Computed values

HSE06-D3(BJ)//r2SCAN+rVV10 predicts that the etch step (*O)2Si(CH3)2 + HCl(g) → (*O)SiCl(CH3)2 + *OH (HCl breaking the Si-O back bond) on a-SiO<sub>2</sub> surface at a coverage of 4.1 Si-CH<sub>3</sub> nm⁻² (reacting Si: initial d(Si-O) = 1.64, 1.65 Å, d(Si-C) = 1.84, 1.85 Å, 1.65 Å bond broken, 1.45 nm² supercell) (remark: r2SCAN+rVV10 missed its lab check on barriers; may include the release of crowding strain; one patch of a glass that a learned potential made; one site of one small amorphous model) has an intrinsic activation barrier (referenced to the adsorbed reactants) of 1.41 eV, a ΔE‡ measured from the separated reactants of 1.08 eV and a reverse activation energy of 0.75 eV.

ωB97M-V//r2SCAN+rVV10 gives the reaction PH3(g) + H* → PH2* + H2(g) (exchange with a surface group; the two bonds swap partners) at a surface Si atom on H-terminated Si(001)-(2×1) under −3.0% in-plane strain (periodic surface cell, 2.22 nm²) (remark: not checked against measurements) a transition-state energy relative to the adsorbed state of 2.55 eV, an apparent barrier referenced to separated reactants of 2.31 eV, a reverse activation energy from the adsorbed products of 2.56 eV and a maximum uphill energy along the full pathway through desorption, from any state to any later one of 2.55 eV.